DFT results

rMS-RPBEl gives the (001) orthorhombic PbBrI surface [Pnma] (film 10.6 angstroms in thickness) (remark: doubtful: it includes the strain energy of another functional's geometry) a surface formation energy of 0.11 J/m².

DFT (PBEsol) predicts that the (001) monoclinic VB3 surface [C2/m] (film 16.5 angstroms in thickness) has a surface formation energy of 3.91 J/m².

DFT (r2SCAN) gives the (010) monoclinic GaAl4P4As surface [Cm] (film 3.9 angstroms in thickness) a surface formation energy of 0.77 J/m².

SCAN+rVV10 gives the (010) orthorhombic IrPTe surface [Pca2_1] (film 18.2 angstroms in thickness) (remark: doubtful: it includes the strain energy of another functional's geometry) a surface formation energy of 1.16 J/m².

DFT (LDA) gives the (101) tetragonal BeAg2I4 surface [I-42m] (film 11.2 angstroms in thickness) (remark: doubtful: it includes the strain energy of another functional's geometry) a surface formation energy of 0.19 J/m².

HISS gives the (010) orthorhombic WMoGe2Si2 surface [Amm2] (film 4.6 angstroms in thickness) (remark: doubtful: it includes the strain energy of another functional's geometry) a surface formation energy of 2.34 J/m².

DFT (r2SCAN) predicts that the (001) monoclinic Bi2SO6 surface [C2/c] (film 3.9 angstroms in thickness) has a surface formation energy of 0.36 J/m².

DFT (r2SCAN) predicts that the (110) orthorhombic Ti2Pd3 surface [Cmcm] (film 4.4 angstroms in thickness) has a surface formation energy of 1.83 J/m².

DFT (r2SCAN) predicts that the (110) tetragonal Rh4Cu surface [I4/m] (film 12.6 angstroms in thickness) has a surface formation energy of 2.66 J/m².

DFT (PBEsol) gives the (010) monoclinic BaAgSbSe3 surface [P2_1/m] (film 4.2 angstroms in thickness) a surface formation energy of 0.40 J/m².

DFT (r2SCAN) predicts that the (110) monoclinic TlInF3 surface [C2/m] (film 8.4 angstroms in thickness) has a surface formation energy of 0.24 J/m².

HSEsol predicts that the (100) orthorhombic AlSiP3 surface [Pnma] (film 11.7 angstroms in thickness) (remark: doubtful: it includes the strain energy of another functional's geometry) has a surface formation energy of 1.00 J/m².